compound, case, method, remark, IR intensity loss per cell (equivalent single line of the same peak height) [km/mol]
(101) surface of α-cristobalite SiO2 with 4.9 Q³ silanols/nm², "loss peak (mostly the antisymmetric C-H stretch of CH3 bonded to N; the higher in wavenumber of 2 such) in the infrared difference spectrum (after less before, reacting groups only, field normal to the surface, 20 cm-1 line width) of the step O-Hf(NEtMe)(OH)2* + H2O → O-Hf(OH)3* + HNEtMe (earlier: Hf(NEtMe)4 binds at O-H and loses NEtMe as HNEtMe, then H2O replaces the grafted group's NEtMe with OH, releasing HNEtMe (twice)), cell area 1.6 nm²", r2SCAN+rVV10, not checked against measurements; the product may have lower forms, 11
H/Si(001)-(2×1), "loss peak (mostly the Si-H stretch of SiH2 bonded to two Si; the lower in wavenumber of 2 such) in the infrared difference spectrum (after less before, reacting groups only, field normal to the surface, 20 cm-1 line width) of the step H* + H* → H2(g) (with both atoms from the first of two neighbouring top atoms that aren't dimerised (SiH-H and GeH-H); each site atom also has an outer H), cell area 2.4 nm²", r2SCAN+rVV10, not checked against measurements; the product may have lower forms, 4.3